At the ωB97X level, ordered Sn0.125Ge0.125Si0.75 (Pmm2) (at 4 GPa) shows a calculated minimum direct band gap of 5.168 eV.